First-principles data

C$_{18}$H$_{12}$N$_2$Se$_2$ (P$\bar{1}$), at 6 GPa | r2SCAN+D3(BJ) | DOS within ~0.4 eV of E$_F$: 0.050 states/eV per atom